Calculated properties

the aqueous conversion of [SiO(C2H5O2)(OH)2]⁻ (tetrahedral, singlet, ligand bound by 1 alcohol O, protonated at alcohol O) to [Si(C2H4O2)(OH)3]⁻ (trigonal bipyramidal, singlet, ligand bound by 2 alcohol O) (balanced by liquid water; ligand, in any protonation state: ethylene glycol) was studied in ωB97M-V/SMD//B3LYP-D4 with 12 explicit outer waters and a learned potential's vibrations (remark: not checked against measurements; unsure by about 10 kJ/mol), where its standard free energy change ΔG° at 25 °C equals 12.0 kJ/mol.
Within LC-ωPBE-D3(BJ)/SMD//B3LYP-D4 with no outer waters, the aqueous conversion of [ZrF5(H2O)]⁻ (octahedral, singlet) to [ZrF5(H2O)2]⁻ (pentagonal bipyramidal, singlet) (balanced by liquid water) (remark: not checked against measurements) is found to have a standard free energy change ΔG° at 25 °C of 24.3 kJ/mol.
the aqueous conversion of [Sr(C5H7O2)(H2O)6]⁺ (dodecahedral, singlet, ligand bound by 2 carbonyl O) to [Sr(C5H7O2)(H2O)5]⁺ (pentagonal bipyramidal, singlet, ligand bound by 2 carbonyl O) (balanced by liquid water; ligand, in any protonation state: acetylacetonate) was studied in r2SCAN-D4/SMD//B3LYP-D4 with no outer waters (remark: not checked against measurements), where its standard free energy change ΔG° at 25 °C equals 7.8 kJ/mol.
Within LC-ωPBE-D3(BJ)/SMD//B3LYP-D4 with no outer waters, the aqueous conversion of [TiO(C2H3O2)(OH)2(H2O)2]⁻ (distorted octahedral, singlet, ligand bound by 1 carboxyl O) to [TiO(C2H3O2)(OH)2]⁻ (tetrahedral, singlet, ligand bound by 1 carboxyl O) (balanced by liquid water; ligand, in any protonation state: acetate) (remark: not checked against measurements) is found to have a standard free energy change ΔG° at 25 °C of -18.3 kJ/mol.
the aqueous conversion of [Zn(SO4)(OH)(H2O)4]⁻ (octahedral, singlet, ligand bound by 1 sulfuryl O) to [Zn(SO4)(OH)(H2O)2]⁻ (tetrahedral, singlet, ligand bound by 1 sulfuryl O) (balanced by liquid water; ligand, in any protonation state: sulfate) was studied in LC-ωPBE-D3(BJ)/SMD//B3LYP-D4 with no outer waters (remark: not checked against measurements), where its standard free energy change ΔG° at 25 °C equals -27.9 kJ/mol.
Within ωB97M-V/SMD//B3LYP-D4 with no outer waters, the aqueous conversion of [Ce(H2PO4)(OH)(H2O)6]²⁺ (dodecahedral, singlet, ligand bound by 1 phosphoryl O, protonated at phosphoryl O ×2) to [Ce(H2PO4)(OH)(H2O)5]²⁺ (square antiprismatic, singlet, ligand bound by 2 phosphoryl O, protonated at phosphoryl O ×2) (balanced by liquid water; ligand, in any protonation state: phosphate) (remark: not checked against measurements) is found to have a standard free energy change ΔG° at 25 °C of 1.5 kJ/mol.
Within ωB97M-V/SMD//B3LYP-D4 with 12 explicit outer waters and a learned potential's vibrations, the aqueous conversion of [NbO(C2H3O2)(OH)2(H2O)] (octahedral, singlet, ligand bound by 2 carboxyl O) to [NbO(C2H3O2)(OH)2(H2O)2] (octahedral, singlet, ligand bound by 1 carboxyl O) (balanced by liquid water; ligand, in any protonation state: acetate) (remark: not checked against measurements; unsure by about 10 kJ/mol) is found to have a standard free energy change ΔG° at 25 °C of 2.0 kJ/mol.
Within r2SCAN-D4/SMD//B3LYP-D4 with no outer waters, the aqueous conversion of [Ga(C2H2O2S)(H2O)4]⁺ (octahedral, singlet, ligand bound by 1 carboxyl O and 1 thiol S) to [Ga(C2H2O2S)(H2O)3]⁺ (trigonal bipyramidal, singlet, ligand bound by 1 carboxyl O and 1 thiol S) (balanced by liquid water; ligand, in any protonation state: thioglycolate) (remark: not checked against measurements) is found to have a standard free energy change ΔG° at 25 °C of 8.4 kJ/mol.
the aqueous conversion of [Fe(NH3)4(H2O)2]²⁺ (octahedral, quintet) to [Fe(NH3)4(H2O)]²⁺ (trigonal bipyramidal, quintet) (balanced by liquid water) was studied in r2SCAN-D4/SMD//B3LYP-D4 with no outer waters (remark: not checked against measurements; a species may have a lower form), where its standard free energy change ΔG° at 25 °C equals 7.8 kJ/mol.
Within r2SCAN-D4/SMD//B3LYP-D4 with no outer waters, the aqueous conversion of [Co(CHO2)(H2O)5]⁺ (octahedral, quartet, ligand bound by 1 carboxyl O) to [Co(CHO2)(H2O)4]⁺ (octahedral, quartet, ligand bound by 2 carboxyl O) (balanced by liquid water; ligand, in any protonation state: formate) (remark: not checked against measurements) is found to have a standard free energy change ΔG° at 25 °C of 6.3 kJ/mol.
the aqueous conversion of [WO2(C2O4)(OH)(H2O)]⁻ (distorted octahedral, singlet, ligand bound by 2 carboxyl O) to [WO2(C2O4)(OH)]⁻ (trigonal bipyramidal, singlet, ligand bound by 2 carboxyl O) (balanced by liquid water; ligand, in any protonation state: oxalate) was studied in ωB97M-V/SMD//B3LYP-D4 with no outer waters (remark: not checked against measurements), where its standard free energy change ΔG° at 25 °C equals 8.9 kJ/mol.
Within ωB97M-V/SMD//B3LYP-D4 with no outer waters, the aqueous conversion of [Sb(NO3)(OH)2(H2O)2] (distorted square pyramidal, singlet, ligand bound by 1 O) to [Sb(NO3)(OH)2] (trigonal pyramidal, singlet, ligand bound by 1 O) (balanced by liquid water; ligand, in any protonation state: nitrate) (remark: not checked against measurements) is found to have a standard free energy change ΔG° at 25 °C of -17.4 kJ/mol.
the aqueous conversion of [Ti(C4H4O6)(OH)2(H2O)2] (distorted octahedral, singlet, ligand bound by 1 alcohol O and 1 carboxyl O, protonated at alcohol O and carboxyl O) to [Ti(C4H3O6)(OH)(H2O)2] (octahedral, singlet, ligand bound by 1 alcohol O and 2 carboxyl O, protonated at alcohol O) (balanced by liquid water; ligand, in any protonation state: L-tartrate) was studied in LC-ωPBE-D3(BJ)/SMD//B3LYP-D4 with no outer waters (remark: not checked against measurements), where its standard free energy change ΔG° at 25 °C equals 0.3 kJ/mol.
the aqueous conversion of [WO2(C2H4NO2)(OH)(H2O)] (distorted octahedral, singlet, ligand bound by 1 amine N and 1 carboxyl O) to [WO2(C2H5NO2)(OH)2(H2O)] (octahedral, singlet, ligand bound by 1 carboxyl O, protonated at amine N) (balanced by liquid water; ligand, in any protonation state: glycinate) was studied in r2SCAN-D4/SMD//B3LYP-D4 with no outer waters (remark: not checked against measurements), where its standard free energy change ΔG° at 25 °C equals -8.1 kJ/mol.
the aqueous conversion of [WO2(C2HO4)(C2H2O4)(OH)(H2O)] (distorted octahedral, singlet, ligand bound by 2 carboxyl O, protonated at carboxyl O ×3) to [WO2(C2HO4)(C2H2O4)(OH)] (octahedral, singlet, ligand bound by 3 carboxyl O, protonated at carboxyl O ×3) (balanced by liquid water; ligand, in any protonation state: oxalate) was studied in r2SCAN-D4/SMD//B3LYP-D4 with no outer waters (remark: not checked against measurements), where its standard free energy change ΔG° at 25 °C equals -3.7 kJ/mol.
the aqueous conversion of [Ta(SO4)2(OH)(H2O)3] (dodecahedral, singlet, ligand bound by 4 sulfuryl O) to [Ta(SO4)2(OH)(H2O)4] (pentagonal bipyramidal, singlet, ligand bound by 2 sulfuryl O) (balanced by liquid water; ligand, in any protonation state: sulfate) was studied in r2SCAN-D4/SMD//B3LYP-D4 with no outer waters (remark: not checked against measurements), where its standard free energy change ΔG° at 25 °C equals 5.1 kJ/mol.
the aqueous conversion of [Zr(OH)2(H2O)6]²⁺ (dodecahedral, singlet) to [Zr(OH)2(H2O)5]²⁺ (pentagonal bipyramidal, singlet) (balanced by liquid water) was studied in r2SCAN-D4/SMD//B3LYP-D4 with no outer waters (remark: not checked against measurements), where its standard free energy change ΔG° at 25 °C equals -5.9 kJ/mol.
Within LC-ωPBE-D3(BJ)/SMD//B3LYP-D4 with no outer waters, the aqueous conversion of [YCl2(H2O)6]⁺ (dodecahedral, singlet) to [YCl2(H2O)5]⁺ (capped trigonal prismatic, singlet) (balanced by liquid water) (remark: not checked against measurements) is found to have a standard free energy change ΔG° at 25 °C of 1.1 kJ/mol.
Within ωB97M-V/SMD//B3LYP-D4 with no outer waters, the aqueous conversion of [Mg(HO2)(OH)(H2O)3] (trigonal bipyramidal, singlet, ligand bound by 1 O, protonated at O) to [Mg(H2O2)(OH)2(H2O)2] (trigonal bipyramidal, singlet, ligand bound by 1 OH, protonated at O and coordinated O) (balanced by liquid water; ligand, in any protonation state: peroxide) (remark: not checked against measurements) is found to have a standard free energy change ΔG° at 25 °C of 3.3 kJ/mol.
Within LC-ωPBE-D3(BJ)/SMD//B3LYP-D4 with no outer waters, the aqueous conversion of [Cu(C3H2O4)(H2O)3] (square pyramidal, doublet, ligand bound by 2 carboxyl O) to [Cu(C3H2O4)(H2O)4] (octahedral, doublet, ligand bound by 2 carboxyl O) (balanced by liquid water; ligand, in any protonation state: malonate) (remark: not checked against measurements) is found to have a standard free energy change ΔG° at 25 °C of 8.4 kJ/mol.
the aqueous conversion of [Cu(NH3)(OH)(H2O)3]⁺ (square pyramidal, doublet) to [Cu(NH3)(OH)(H2O)4]⁺ (octahedral, doublet) (balanced by liquid water) was studied in ωB97M-V/SMD//B3LYP-D4 with 12 explicit outer waters and a learned potential's vibrations (remark: not checked against measurements; unsure by about 10 kJ/mol; a structure keeps a stray imaginary mode), where its standard free energy change ΔG° at 25 °C equals 9.0 kJ/mol.
Within ωB97M-V/SMD//B3LYP-D4 with 12 explicit outer waters and a learned potential's vibrations, the aqueous conversion of [Fe(CN)3(H2O)3]⁻ (octahedral, quintet, ligand bound by 3 C) to [Fe(CN)3(H2O)2]⁻ (trigonal bipyramidal, quintet, ligand bound by 3 C) (balanced by liquid water; ligand, in any protonation state: cyanide) (remark: not checked against measurements; unsure by about 10 kJ/mol; a species may have a lower form) is found to have a standard free energy change ΔG° at 25 °C of 23.0 kJ/mol.
Within ωB97M-V/SMD//B3LYP-D4 with 12 explicit outer waters and a learned potential's vibrations, the aqueous conversion of [In(CH5N)(H2O)5]³⁺ (octahedral, singlet, ligand bound by 1 amine N) to [In(CH5N)(H2O)6]³⁺ (pentagonal bipyramidal, singlet, ligand bound by 1 amine N) (balanced by liquid water; ligand, in any protonation state: methylamine) (remark: not checked against measurements; unsure by about 10 kJ/mol) is found to have a standard free energy change ΔG° at 25 °C of 32.0 kJ/mol.
Within r2SCAN-D4/SMD//B3LYP-D4 with no outer waters, the aqueous conversion of [Cu(C2H3N3)(H2O)2]⁺ (T-shaped, singlet, ligand bound by 1 ring N, protonated at ring N) to [Cu(C2H3N3)(H2O)]⁺ (linear, singlet, ligand bound by 1 ring N, protonated at ring N) (balanced by liquid water; ligand, in any protonation state: 1,2,3-triazole) (remark: not checked against measurements) is found to have a standard free energy change ΔG° at 25 °C of 3.0 kJ/mol.